molybdenum in No. 229, Os substituting for Mo at a ⟨100⟩ edge dislocation, ⟨100⟩(011) slip system, dislocation line along ⟨011⟩, one defect every 8.9 Å along the dislocation / PBEsol (remark: the same calculation in r2SCAN missed its lab check in other metals) / segregation energy to the dislocation, sign chosen so that positive means attraction 1.05 eV
silicon in No. 227, chlorine interstitial at the 90° Shockley partial, Burgers vector 1/6⟨112⟩, line along ⟨110⟩, glide plane (111), core structure: glide set, with the single-period reconstruction, one defect per 15.4 Å of line / r2SCAN (remark: this method missed its lab check; the clean core has a lower form, which was corrected for) / defect–dislocation interaction energy at defect charge q = +1, with attraction counted as positive 1.55 eV / defect–dislocation interaction energy at defect charge q = 0, with attraction counted as positive 1.71 eV
silicon carbide in No. 216, substitutional Mg on the Si site at the C-core 90° Shockley partial, Burgers vector 1/6⟨112⟩, line along ⟨110⟩, glide plane (111), core structure: glide set, with the double-period reconstruction, one defect per 12.3 Å of line / r2SCAN (remark: this method missed its lab check in Si) / segregation energy from the bulk (charge state -1) to the dislocation core (charge state 0), Fermi level at mid-gap, sign chosen so that positive means attraction 1.55 eV / defect–dislocation interaction energy at defect charge q = 0, with attraction counted as positive 1.88 eV / defect–dislocation interaction energy at defect charge q = -1, with attraction counted as positive 1.50 eV / defect–dislocation interaction energy at defect charge q = -2, with attraction counted as positive 1.10 eV
zinc telluride in No. 216, S substituting for Te at an undissociated screw dislocation, Burgers vector 1/2⟨110⟩, line along ⟨110⟩, lowest-energy core found, one defect per 17.3 Å of dislocation line / r2SCAN (remark: this method missed its lab check in Si) / defect–dislocation interaction energy at defect charge q = 0, with attraction counted as positive 0.28 eV
boron arsenide in No. 216, substitutional O on the As site at the B-core 30° Shockley partial, Burgers vector 1/6⟨112⟩, line along ⟨110⟩, glide plane (111), core structure: glide set, with its core atoms paired along the line, one defect per 13.5 Å of line / dielectric-dependent r²SCAN hybrid on r²SCAN geometries (remark: the same calculation in r2SCAN missed its lab check in Si; an electronic state is unsure) / defect–dislocation interaction energy at defect charge q = 0, with attraction counted as positive 1.62 eV
indium phosphide in No. 216, C substituting for In at the In core of a 30° Shockley partial, Burgers vector 1/6⟨112⟩, line along ⟨110⟩, glide plane (111), core structure: glide set, with its core atoms paired along the line, one defect per 16.7 Å of line / HSE06 on r²SCAN geometries (remark: the same calculation in r2SCAN missed its lab check in Si; includes the potential of a charged line, which depends on the cell) / defect–dislocation interaction energy at defect charge q = +1, with attraction counted as positive 1.69 eV
germanium in No. 227, substitutional N on the Ge site at the 90° Shockley partial dislocation, Burgers vector 1/6⟨112⟩, line along ⟨110⟩, glide plane (111), core structure: glide set, with the double-period reconstruction, one defect per 16.1 Å of line / HSE06 on r²SCAN geometries (remark: the same calculation in r2SCAN missed its lab check in Si; an electronic state is unsure) / segregation energy to the dislocation with E_F at VBM + 0.04 eV, sign chosen so that positive means attraction 1.08 eV / segregation energy to the dislocation with E_F at VBM + 0.61 eV, sign chosen so that positive means attraction 1.35 eV
gallium arsenide in No. 216, substitutional Ti on the Ga site at the As-core 90° Shockley partial, Burgers vector 1/6⟨112⟩, line along ⟨110⟩, glide plane (111), core structure: glide set, with the double-period reconstruction, one defect per 16.0 Å of line / HSE06 on r²SCAN geometries (remark: the same calculation in r2SCAN missed its lab check in Si; includes the potential of a charged line, which depends on the cell) / segregation energy from the bulk (charge state 0) to the dislocation core (charge state -1), Fermi level at mid-gap, sign chosen so that positive means attraction 0.75 eV / defect–dislocation interaction energy at defect charge q = -1, with attraction counted as positive 1.24 eV
GaN in P63mc, Sn on Ga's site at the threading edge (a-type) dislocation, Burgers vector 1/3⟨11-20⟩, line along [0001], glide plane (1-100), core structure: 8 ring, one defect per 10.4 Å of line / r2SCAN (remark: this method missed its lab check in Si; the clean core has a lower form, which was corrected for) / segregation energy to the dislocation with E_F at VBM + 0.5 eV, sign chosen so that positive means attraction 1.22 eV / segregation energy to the dislocation with E_F at VBM + 2.03 eV, sign chosen so that positive means attraction 2.45 eV
gallium phosphide in No. 216, interstitial Li at the perfect screw dislocation, Burgers vector 1/2⟨110⟩, line along ⟨110⟩, core structure: glide set, reconstructed with a double period, one defect per 15.4 Å of line / HSE06 on r²SCAN geometries (remark: the same calculation in r2SCAN missed its lab check in Si) / segregation energy from the bulk (charge state +1) to the dislocation core (charge state -1), Fermi level at mid-gap, sign chosen so that positive means attraction 0.59 eV / defect–dislocation interaction energy at defect charge q = +1, with attraction counted as positive 0.52 eV
gallium antimonide in No. 216, interstitial O at the core of the 90° Shockley partial dislocation with Ga core atoms, Burgers vector 1/6⟨112⟩, line along ⟨110⟩, glide plane (111), core structure: glide set, with the double-period reconstruction, one defect per 17.3 Å of line / HSE06 on r²SCAN geometries (remark: the same calculation in r2SCAN missed its lab check in Si; an electronic state is unsure) / segregation energy to the dislocation with E_F at VBM + 0.1 eV, sign chosen so that positive means attraction 1.31 eV / segregation energy to the dislocation with E_F at VBM + 0.68 eV, sign chosen so that positive means attraction 1.08 eV
ZnO in P63mc, interstitial Na at the threading screw (c-type) dislocation, Burgers vector [0001], line along [0001], lowest core structure found, one defect per 10.4 Å of line / dielectric-dependent r²SCAN hybrid on r²SCAN geometries (remark: the same calculation in r2SCAN missed its lab check in Si; the core shifts or is rebuilt, so it depends on the defects' spacing) / defect–dislocation interaction energy at defect charge q = +1, with attraction counted as positive 2.13 eV
W in Im-3m, Zr on W's site at the 1/2⟨111⟩ 71° mixed dislocation, Burgers vector 1/2⟨111⟩, line along ⟨111⟩, glide plane (110), one defect per 8.2 Å of line / r²SCAN on PBEsol geometries (remark: this method missed its lab check) / segregation energy to the dislocation, sign chosen so that positive means attraction 0.97 eV
aluminum arsenide in No. 216, interstitial Zn at the core of the 30° Shockley partial dislocation with As core atoms, Burgers vector 1/6⟨112⟩, line along ⟨110⟩, glide plane (111), core structure: glide set, with its core atoms paired along the line, one defect per 16.1 Å of line / HSE06 on r²SCAN geometries (remark: the same calculation in r2SCAN missed its lab check in Si) / segregation energy from the bulk (charge state +2) to the dislocation core (charge state 0), Fermi level at mid-gap, sign chosen so that positive means attraction 2.20 eV / defect–dislocation interaction energy at defect charge q = 0, with attraction counted as positive 2.78 eV
tantalum in No. 229, Sc solute substituting for Ta at the 71° mixed dislocation with Burgers vector 1/2⟨111⟩, 1/2⟨111⟩(110) slip system, dislocation line along ⟨111⟩, one defect every 8.5 Å along the dislocation / r²SCAN on PBEsol geometries (remark: this method missed its lab check) / segregation energy to the dislocation, sign chosen so that positive means attraction 0.58 eV
gold in No. 225, Au interstitial at the (1/2)⟨110⟩ dislocation of 60° character, 1/2⟨110⟩(111) slip system, dislocation line along ⟨110⟩, one defect every 8.7 Å along the dislocation / r²SCAN on PBEsol geometries (remark: this method missed its lab check in other metals; may not be converged with the cell's size) / segregation energy to the dislocation, sign chosen so that positive means attraction 2.04 eV